DFT results

* Sc12Cu5In (space group Immm, #71): r²SCAN volumetric mass density 4.36 g cm⁻³, energy relative to the most stable decomposition products 27 meV per atom, crystal binding energy relative to isolated atoms 4.12 eV atom⁻¹, density of states at the Fermi energy 0.71 per eV per atom
* Ta4BeAl (space group P4/mcc, #124): r²SCAN volumetric mass density 13.22 g cm⁻³, energy relative to the most stable decomposition products 1 meV per atom, crystal binding energy relative to isolated atoms 6.78 eV atom⁻¹, density of states at the Fermi energy 0.47 per eV per atom
* K3SbS3 (space group P213): r2SCAN+rVV10 volumetric mass density 2.69 g cm⁻³, energy relative to the most stable decomposition products -107 meV per atom, crystal binding energy relative to isolated atoms 3.29 eV atom⁻¹
* Ca26MnF54 (space group Fm-3m): r²SCAN volumetric mass density 3.27 g cm⁻³, energy relative to the most stable decomposition products 3 meV per atom, crystal binding energy relative to isolated atoms 5.47 eV atom⁻¹
* W23OsRh48 (space group Pm, #6): r²SCAN volumetric mass density 15.14 g cm⁻³, energy relative to the most stable decomposition products 10 meV per atom, crystal binding energy relative to isolated atoms 6.54 eV atom⁻¹, density of states at the Fermi energy 0.56 per eV per atom
* α-Bi2O3 (space group P21/c): r²SCAN volumetric mass density 9.27 g cm⁻³, energy relative to the most stable decomposition products -44 meV per atom, crystal binding energy relative to isolated atoms 3.90 eV atom⁻¹ [observed: density 9.33 g/cm³ (296.45 K), cohesive energy 3.573 eV per atom (monoclinic, 0 K)]
* AgGe2Te3 (space group Immm, #71): r2SCAN+rVV10 volumetric mass density 6.99 g cm⁻³, energy relative to the most stable decomposition products 24 meV per atom, crystal binding energy relative to isolated atoms 3.18 eV atom⁻¹, density of states at the Fermi energy 0.41 per eV per atom
* GdFeO3-type TbVO3: r2SCAN+U volumetric mass density 7.59 g cm⁻³
* Zn3Ta2O8 (space group C2/c): r2SCAN+rVV10 volumetric mass density 7.24 g cm⁻³, energy relative to the most stable decomposition products 8 meV per atom, crystal binding energy relative to isolated atoms 5.89 eV atom⁻¹
* cubic BaMoO3: r2SCAN+rVV10 volumetric mass density 7.07 g cm⁻³, energy relative to the most stable decomposition products -45 meV per atom, crystal binding energy relative to isolated atoms 6.07 eV atom⁻¹, density of states at the Fermi energy 0.31 per eV per atom [observed: density 7.08 g/cm³ (cubic perovskite, theoretical density)]
* barium rhodate (space group C2/m, #12): r²SCAN volumetric mass density 6.85 g cm⁻³, energy relative to the most stable decomposition products -8 meV per atom, crystal binding energy relative to isolated atoms 5.06 eV atom⁻¹, density of states at the Fermi energy 0.27 per eV per atom
* CaY2Te4 (space group P2/m): r2SCAN+rVV10 volumetric mass density 5.06 g cm⁻³, energy relative to the most stable decomposition products 13 meV per atom, crystal binding energy relative to isolated atoms 4.73 eV atom⁻¹
* Cd2GeSiN4 (space group I-4, #82): r²SCAN volumetric mass density 6.40 g cm⁻³, energy relative to the most stable decomposition products 20 meV per atom, crystal binding energy relative to isolated atoms 4.14 eV atom⁻¹
* PdIn2 (space group Fm-3m, #225): r2SCAN+rVV10 volumetric mass density 8.64 g cm⁻³, energy relative to the most stable decomposition products 19 meV per atom, crystal binding energy relative to isolated atoms 3.70 eV atom⁻¹, density of states at the Fermi energy 0.36 per eV per atom
* double perovskite Ca2ScTaO6: r²SCAN volumetric mass density 5.48 g cm⁻³, energy relative to the most stable decomposition products -31 meV per atom, crystal binding energy relative to isolated atoms 6.82 eV atom⁻¹
* LaPd (space group Cmcm, #63): r²SCAN volumetric mass density 7.95 g cm⁻³, energy relative to the most stable decomposition products -59 meV per atom, crystal binding energy relative to isolated atoms 4.86 eV atom⁻¹, density of states at the Fermi energy 0.71 per eV per atom
* Ba9Ca17VO27 (space group P3m1, #156): r2SCAN0 volumetric mass density 4.71 g cm⁻³, energy relative to the most stable decomposition products 97 meV per atom
* Nb2CCl2 MXene (space group P-3m1, #164): r²SCAN volumetric mass density 5.03 g cm⁻³, crystal binding energy relative to isolated atoms 5.82 eV atom⁻¹, density of states at the Fermi energy 0.251 per eV per atom
* KNaGeO3 (space group Pna21, #33): r²SCAN volumetric mass density 3.47 g cm⁻³, energy relative to the most stable decomposition products 0 meV per atom, crystal binding energy relative to isolated atoms 4.33 eV atom⁻¹
* Na2CuTaSe4 (space group P-42m): r²SCAN volumetric mass density 3.48 g cm⁻³, energy relative to the most stable decomposition products 38 meV per atom, crystal binding energy relative to isolated atoms 3.97 eV atom⁻¹
* CaCu5-type ThIr5: r²SCAN volumetric mass density 18.75 g cm⁻³, energy relative to the most stable decomposition products 30 meV per atom, crystal binding energy relative to isolated atoms 7.39 eV atom⁻¹, density of states at the Fermi energy 0.99 per eV per atom
* HfTi2N (space group P63/mmc, #194): r²SCAN volumetric mass density 8.13 g cm⁻³, energy relative to the most stable decomposition products 115 meV per atom, crystal binding energy relative to isolated atoms 6.13 eV atom⁻¹, density of states at the Fermi energy 0.97 per eV per atom
* MgIn2GeN4 (space group Pmn21, #31): r²SCAN volumetric mass density 5.85 g cm⁻³, energy relative to the most stable decomposition products 13 meV per atom, crystal binding energy relative to isolated atoms 4.10 eV atom⁻¹
* BiZr4Te3 (space group P-6m2, #187): r2SCAN+D4 volumetric mass density 8.12 g cm⁻³, energy relative to the most stable decomposition products 94 meV per atom, density of states at the Fermi energy 0.46 per eV per atom